Task: estimate the LAK on r2SCAN geometries result for an In atom (neighbours O at 2.07, 2.14, 2.17 and 2.33 Å; nearest metal Zn at 3.01 Å; 2.53 Å from the defect) at an O vacancy (charge +1; the missing O was bonded to 1 In and 3 Zn; nearest metals Zn at 1.9 Å, Zn at 2.5 Å, In at 2.5 Å, Zn at 2.7 Å and Zn at 3.0 Å) in indium zinc oxide (amorphous, 1 In per 2 Zn) (remark: not checked against measurements; a learned potential made the glass; the isotropic part lacks core polarization; this form is never the stable one in HSE06).
Answer: isotropic hyperfine parameter a for In-115 1696 MHz, principal ¹¹⁵In hyperfine coupling constant of least magnitude 1633 MHz, ¹¹⁵In A-tensor principal value (middle by absolute value) 1636 MHz and strongest principal hyperfine coupling to the indium-115 nucleus 1819 MHz

Q: What does r2SCAN give for an In atom (neighbours O at 2.12, 2.13, 2.17, 2.17 and 2.32 Å; nearest metal Zn at 2.97 Å; 2.09 Å from the defect) with the most spin in its sphere at an O vacancy (charge +1; the missing O was bonded to 3 In and 1 Zn; nearest metals In at 2.1 Å, Zn at 2.2 Å, In at 2.3 Å, In at 2.5 Å and Ga at 3.3 Å) in amorphous 2:1:1 indium-gallium-zinc oxide (remark: not checked against measurements; a learned potential made the glass; it may ionize in a larger cell; this method's Ga and In couplings were 30 to 70% too small in two measured radicals; the isotropic part lacks core polarization; this form is never the stable one in HSE06)?
A: The isotropic hyperfine parameter a for In-115 is 1520 MHz, the principal ¹¹⁵In hyperfine coupling constant of least magnitude is 1481 MHz, the ¹¹⁵In A-tensor principal value (middle by absolute value) is 1481 MHz and the strongest principal hyperfine coupling to the indium-115 nucleus is 1599 MHz.

Task: estimate the r2SCAN result for an In atom (neighbours O at 2.01, 2.06, 2.19, 2.20 and 2.40 Å; nearest metal In at 3.17 Å; 3.94 Å from the defect) at an O vacancy holding two H (charge +1; as one H on metal and a hydroxyl; the missing O was bonded to 2 In and 1 Ga; nearest metals Ga at 1.9 Å, In at 2.4 Å, In at 2.5 Å, Zn at 3.2 Å and Zn at 3.7 Å) in amorphous In-Ga-Zn oxide (In:Ga:Zn = 5:1:6) (remark: not checked against measurements; a learned potential made the glass; this method's Ga and In couplings were 30 to 70% too small in two measured radicals; the isotropic part lacks core polarization; this form is never the stable one in HSE06).
Answer: isotropic hyperfine parameter a for In-115 82.8 MHz, principal ¹¹⁵In hyperfine coupling constant of least magnitude 80.8 MHz, ¹¹⁵In A-tensor principal value (middle by absolute value) 81.5 MHz and strongest principal hyperfine coupling to the indium-115 nucleus 86.2 MHz

Q: What does HSE06 on r2SCAN geometries give for an In atom (neighbours O at 2.06, 2.10, 2.14, 2.15 and 2.16 Å; nearest metal Ga at 3.13 Å; 3.86 Å from the defect) at an O vacancy (charge +1; the missing O was bonded to 1 In and 2 Ga; nearest metals In at 2.1 Å, Ga at 2.3 Å, Ga at 2.4 Å, In at 3.1 Å and Ga at 3.5 Å) in indium gallium oxide (amorphous, 1 In per 2 Ga) (remark: not checked against measurements; a learned potential made the glass; this method's Ga and In couplings were 30 to 70% too small in two measured radicals; the isotropic part lacks core polarization; this form is never the stable one in HSE06)?
A: The isotropic hyperfine parameter a for In-115 is 64.5 MHz, the principal ¹¹⁵In hyperfine coupling constant of least magnitude is 63.8 MHz, the ¹¹⁵In A-tensor principal value (middle by absolute value) is 64.2 MHz and the strongest principal hyperfine coupling to the indium-115 nucleus is 65.6 MHz.

Task: estimate the HSE06 on r2SCAN geometries result for an In atom (neighbours O at 2.02, 2.09, 2.13, 2.24, 2.30 and 2.46 Å; nearest metal Ga at 2.98 Å; 3.12 Å from the defect) at interstitial H (charge 0; as H on metal; nearest metals Zn at 1.8 Å, Ga at 2.0 Å, Zn at 2.7 Å, In at 3.1 Å and Ga at 3.1 Å) in amorphous InGaZnO4 quenched at 270 K/ps (remark: a learned potential made the glass; the structure isn't a minimum in HSE06; this method's Ga and In couplings were 30 to 70% too small in two measured radicals; the isotropic part lacks core polarization; this form is never the stable one in HSE06).
Answer: isotropic hyperfine parameter a for In-115 -28.2 MHz, principal ¹¹⁵In hyperfine coupling constant of least magnitude -27.6 MHz, ¹¹⁵In A-tensor principal value (middle by absolute value) -27.9 MHz and strongest principal hyperfine coupling to the indium-115 nucleus -29.0 MHz

Q: What does HSE06 on r2SCAN geometries give for an In atom (neighbours O at 2.02, 2.05, 2.07 and 2.08 Å; H at 2.25 Å; nearest metal Zn at 2.88 Å; 2.25 Å from the defect) at interstitial H (charge 0; as H on metal; nearest metals In at 2.2 Å, Ga at 2.7 Å, Ga at 2.9 Å, Zn at 3.0 Å and Zn at 3.0 Å) in amorphous 1:3:2 indium-gallium-zinc oxide (remark: a learned potential made the glass; this method's Ga and In couplings were 30 to 70% too small in two measured radicals; the isotropic part lacks core polarization; this form is never the stable one in HSE06)?
A: The isotropic hyperfine parameter a for In-115 is -333 MHz, the principal ¹¹⁵In hyperfine coupling constant of least magnitude is -314 MHz, the ¹¹⁵In A-tensor principal value (middle by absolute value) is -343 MHz and the strongest principal hyperfine coupling to the indium-115 nucleus is -343 MHz.

Task: estimate the LAK on r2SCAN geometries result for an In atom (neighbours O at 2.13, 2.14, 2.18 and 2.20 Å; nearest metal Zn at 3.16 Å; 2.08 Å from the defect) with the most spin in its sphere at an O vacancy (charge +1; the missing O was bonded to 2 In and 2 Zn; nearest metals Zn at 2.0 Å, In at 2.1 Å, In at 2.4 Å, Zn at 2.8 Å and In at 3.4 Å) in amorphous 2:1:3 indium-gallium-zinc oxide (remark: not checked against measurements; a learned potential made the glass; it may ionize in a larger cell; the isotropic part lacks core polarization; this form is never the stable one in HSE06).
Answer: isotropic hyperfine parameter a for In-115 4092 MHz, principal ¹¹⁵In hyperfine coupling constant of least magnitude 4021 MHz, ¹¹⁵In A-tensor principal value (middle by absolute value) 4027 MHz and strongest principal hyperfine coupling to the indium-115 nucleus 4228 MHz

Task: estimate the LAK on r2SCAN geometries result for an In atom (neighbours O at 2.09, 2.10, 2.12, 2.16 and 2.24 Å; nearest metal In at 3.16 Å; 5.02 Å from the defect) at an O vacancy holding one H (charge 0; as H on metal; the missing O was bonded to 2 In and 1 Ga; nearest metals In at 1.9 Å, In at 2.0 Å, Ga at 2.7 Å, In at 3.4 Å and In at 3.6 Å) in indium gallium oxide (amorphous, 2 In per 1 Ga) (remark: not checked against measurements; a learned potential made the glass; it may ionize in a larger cell; the isotropic part lacks core polarization; this form is never the stable one in HSE06).
Answer: isotropic hyperfine parameter a for In-115 109 MHz, principal ¹¹⁵In hyperfine coupling constant of least magnitude 105 MHz, ¹¹⁵In A-tensor principal value (middle by absolute value) 106 MHz and strongest principal hyperfine coupling to the indium-115 nucleus 116 MHz